Crystal, Symmetry, System, Method, Result
AgPdHf, "I4mm, #107", -, DFT-PBEsol, density of states within about 0.2 eV of the Fermi level 0.371 states/eV per atom; mean Fermi velocity 5.322 10⁵ m/s; shear modulus (Hill average) 58.45 GPa; Young's modulus (Hill average) 156.3 GPa; elastic constant C11 200.6 GPa; elastic constant C12 164.7 GPa
Sc4TeSe5, C2, "+3.6% uniaxial strain along [100], other dimensions held", DFT-PBEsol, "hole mass (harmonic mean over directions) 0.314 m_e; energy relative to the unstrained cell 9.025 meV/atom; uniaxial stress, positive in tension 3.299 GPa"
In3Cu2Co, "P-3m1, #164", -, PET-OMat-S (machine-learned potential), bulk modulus 91 GPa
scheelite-type ScVO4, I41/a, "-2.4% uniaxial strain along [110], other dimensions held", PET-OMat-S (machine-learned potential), "energy relative to the unstrained cell 4.520 meV/atom; uniaxial stress, positive in tension -5.583 GPa"